First-principles data

When a dilute Cu solute in Ta4SiC2 (Cmcm) is calculated with r2SCAN, the enthalpy of solution of Cu is 0.06 eV, the Cu dissolution enthalpy under solute-saturated conditions is 0.25 eV, the ΔV per Cu atom is -0.5 Å³ and the ΔH_sol(saturation) − ΔH_sol(elemental reference) is 0.19 eV.
When a (21-31)-oriented surface of AlB2-type yttrium diboride is calculated with r2SCAN+rVV10, the E_surf is 2.2 J m⁻².